{"compound": "NaTl-type LiZn", "space_group": "Fd-3m", "system": "(111) surface, 7.0 Å film", "method": "PET-OMAD-S (machine-learned potential)", "surface energy per unit area [J/m2]": 0.75}
{"compound": "ordered Mg0.2Zn0.8S(11-20) surface", "space_group": "No. 160", "system": "3.9 Å thick film", "method": "PET-OMat-S (machine-learned potential)", "surface energy per unit area [J/m2]": 0.34}
{"compound": "PtSiZr(001) surface", "space_group": "No. 62", "system": "18.8 Å thick film", "method": "PW91", "remark": "doubtful: it includes the strain energy of another functional's geometry", "surface energy per unit area [J/m2]": 2.24}
{"compound": "GeNiPtSi(110) surface", "space_group": "No. 25", "system": "4.7 Å thick film", "method": "PBE", "remark": "doubtful: it includes the strain energy of another functional's geometry", "surface energy per unit area [J/m2]": 0.54}
{"compound": "CSSiZn(11-20) surface", "space_group": "No. 160", "system": "9.9 Å thick film", "method": "PBEsol", "surface energy per unit area [J/m2]": 0.91}
{"compound": "ordered In0.5Ga0.5Se(110) surface", "space_group": "No. 123", "system": "11.3 Å thick film", "method": "PET-MAD-S 1.6 (machine-learned potential)", "surface energy per unit area [J/m2]": 0.26}
{"compound": "AlMo3(010) surface", "space_group": "No. 71", "system": "8.8 Å thick film", "method": "r2SCAN", "remark": "doubtful: it includes the strain energy of another functional's geometry", "surface energy per unit area [J/m2]": 2.57}
{"compound": "orthorhombic LaO4Ta(010) surface", "system": "22.5 Å thick film", "method": "PBE", "surface energy per unit area [J/m2]": 0.67}
{"compound": "C4CaMg(010) surface", "space_group": "No. 8", "system": "7.4 Å thick film", "method": "PBE", "surface energy per unit area [J/m2]": 0.36}
{"compound": "Ge4NbTi(010) surface", "space_group": "No. 38", "system": "7.4 Å thick film", "method": "r2SCAN", "remark": "doubtful: it includes the strain energy of another functional's geometry", "surface energy per unit area [J/m2]": 1.42}
{"compound": "NNaO2(110) surface", "space_group": "No. 44", "system": "14.8 Å thick film", "method": "PBEsol", "surface energy per unit area [J/m2]": 0.12}
{"compound": "AgAu(11-20) surface", "space_group": "No. 166", "system": "4.4 Å thick film", "method": "revPBE", "remark": "doubtful: it includes the strain energy of another functional's geometry", "surface energy per unit area [J/m2]": 0.73}
{"compound": "beta-P2W(010) surface", "system": "11.2 Å thick film", "method": "LDA", "remark": "doubtful: it includes the strain energy of another functional's geometry", "surface energy per unit area [J/m2]": 1.83}
{"compound": "Au4Mn(110) surface", "space_group": "No. 87", "system": "9.1 Å thick film", "method": "PBEsol", "surface energy per unit area [J/m2]": 1.43}
{"compound": "Al2GaPtRu2(100) surface", "space_group": "No. 65", "system": "4.2 Å thick film", "method": "LDA", "remark": "doubtful: it includes the strain energy of another functional's geometry", "surface energy per unit area [J/m2]": 2.57}
{"compound": "LiNbO3-type LiO3Os(11-20) surface", "system": "10.1 Å thick film", "method": "PBE", "remark": "doubtful: it includes the strain energy of another functional's geometry", "surface energy per unit area [J/m2]": 1.21}
{"compound": "Li3AgCl3Br", "space_group": "I4mm", "system": "(100) surface, 12.9 Å film", "method": "PBEsol", "remark": "doubtful: it includes the strain energy of another functional's geometry", "surface energy per unit area [J/m2]": 0.24}
{"compound": "Co3Mn(110) surface", "space_group": "No. 47", "system": "6.1 Å thick film", "method": "r2SCAN", "remark": "doubtful: it includes the strain energy of another functional's geometry", "surface energy per unit area [J/m2]": 1.91}
{"compound": "B20 MnSi(001) surface", "system": "11.2 Å thick film", "method": "PBEsol", "surface energy per unit area [J/m2]": 2.49}
{"compound": "tetragonal Si2W(001) surface", "system": "15.6 Å thick film", "method": "LDA", "remark": "doubtful: it includes the strain energy of another functional's geometry", "surface energy per unit area [J/m2]": 2.86}
{"compound": "Cu(001) surface", "space_group": "No. 225", "system": "5.5 Å thick film", "method": "PBEsol", "remark": "doubtful: it includes the strain energy of another functional's geometry", "surface energy per unit area [J/m2]": 1.82, "measured": "Cu (Fm-3m): mean surface energy 1.72 J/m² (at melting point)"}
{"compound": "ordered Zr0.5Ti0.5S2(010) surface", "space_group": "No. 11", "system": "5.5 Å thick film", "method": "PBEsol", "surface energy per unit area [J/m2]": 0.86}
{"compound": "GaHf(11-20) surface", "space_group": "No. 187", "system": "6.2 Å thick film", "method": "RPBE", "remark": "doubtful: it includes the strain energy of another functional's geometry", "surface energy per unit area [J/m2]": 1.24}
{"compound": "Al4P3As", "space_group": "R3m", "system": "(11-20) surface, 9.8 Å film", "method": "PBE", "surface energy per unit area [J/m2]": 0.83}